amorphous HfO2 with 6.7 OH per nm², reaction O-[C3H9Si]* + ZrCl4 → O-ZrCl3* + [C3H9Si]Cl at a full inhibitor layer of (dimethylamino)trimethylsilane (bound by SiMe3(NMe2) + H* → SiC3H9* + C2H7N; 2.5 per nm²), 1.19 nm² cell by r2SCAN+rVV10 (remark: one patch of a glass that a learned potential made) → q_B(reacting O, TS) from Bader charge analysis -1.33 e, q_B(reacting Si, TS) from Bader charge analysis 2.82 e, q_B(reacting Zr, TS) from Bader charge analysis 2.54 e, q_B(reacting Cl, TS) from Bader charge analysis -0.68 e
methylated a-SiO₂ (SiOCH model) with 2.8 Si-CH₃ and 1.4 OH per nm², reaction [C2H3O2]* + CoCp(CO)2 → [C2H3O2]Co(C5H5)(CO)* + CO (CoCp(CO)2 = dicarbonyl(cyclopentadienyl)cobalt) at a full inhibitor layer of acetic acid (bound by AcOH + OH* → C2H3O2* + H2O; 0.7 per nm²), in-plane cell area 1.45 nm² by r2SCAN+rVV10 (remark: one patch of a glass that a learned potential made; the slab may have a lower form) → q_B(reacting O, TS) from Bader charge analysis -1.22 e, q_B(reacting Co, TS) from Bader charge analysis 0.83 e, q_B(reacting C, TS) from Bader charge analysis 1.04 e